DFT results

Task: estimate the PBEsol ΔSCF on r2SCAN+rVV10 geometries result for a surface Pt atom (bonded to 9 Pt, and to C of the adsorbate; 0.3 Å above the adsorbate-free surface's top heavy atom) beside the adsorbed product of the step SiMe3* → SiMe2* + Me* (earlier: SiMe3(NMe2) dissociates at its bond to NMe2) on pristine Pt(111) (areal coverage of 0.94 per square nanometer) (remark: its lab check passed, but had no case like this; the program warned about the relaxation's electronic state; the product may have lower forms).
Answer: E_B(Pt 4f7/2) (E_F = 0, calibrated to one experimental line) 71.43 eV and E_B(Pt 4f7/2) − E_B(substrate Pt 4f7/2) 0.37 eV